Calculated properties

HSE06 predicts that Mo<sub>6</sub>ScMg<sub>2</sub>BiO<sub>24</sub> [P2<sub>1</sub>] has a computed E<sub>g</sub> (direct) of 2.71 eV.
HSE06 predicts that Sn<sub>2</sub>PbGeTe<sub>4</sub> [R3m] has a computed E<sub>g</sub> (direct) of 0.69 eV and a computed SOC-corrected band gap of 0.30 eV.
HSE06 predicts that Ca7N10 [C2/m] has a computed E<sub>g</sub> (direct) of 0.79 eV.
HSE06 gives SnCdAg<sub>2</sub>Se<sub>2</sub>S<sub>2</sub> [Pm] a computed E<sub>g</sub> (direct) of 0.52 eV.
HSE06 predicts that Zr<sub>2</sub>Ba<sub>3</sub>O<sub>7</sub> [I4/mmm] has a computed E<sub>g</sub> (direct) of 4.86 eV.
HSE06 predicts that LaS<sub>2</sub>H<sub>2</sub>Cl [P2<sub>1</sub>/m] has a computed E<sub>g</sub> (direct) of 3.73 eV.
HSE06 predicts that Mo<sub>5</sub>Bi<sub>14</sub>O<sub>36</sub> [C2] has a computed E<sub>g</sub> (direct) of 3.82 eV, a computed SOC-corrected band gap of 3.58 eV, a density ρ of 7.84 g/cm3 and an energy above the convex hull of competing phases of 1 meV per atom.
HSE06 predicts that Zn<sub>2</sub>CuLuO<sub>4</sub> [R-3m] has a computed E<sub>g</sub> (direct) of 3.41 eV.